HfC in Fm-3m, Mn migration by the interstitial mechanism / r²SCAN / Bader atomic charge of manganese in the transition-state configuration 0.40 e / m_Mn at the TS 2.19 μ_B / relaxation volume ΔV_rel at the transition state 19.3 Å3 / nearest manganese-carbon distance at the transition state 1.85 angstrom / nearest manganese-hafnium distance at the transition state 2.17 angstrom
interstitial Mn atom in amorphous hydrogenated silicon nitride, a-SiN:H, containing 20 at.% H, charge +2, mean over cells' lowest sites / r²SCAN (remark: the glass is a bond-switching model; the guest binds to a flaw of the glass in some cells) / Bader effective charge of Mn, positive for electron loss 1.39 e / total magnetization 5 μ_B
NbC in Fm-3m, Mn on Nb's site / r²SCAN / QTAIM atomic charge q(Mn) 1.28 e / Mn site moment, m(Mn) 3.47 μ_B / V_rel -2.0 Å3 / minimum Mn-C distance 2.22 angstrom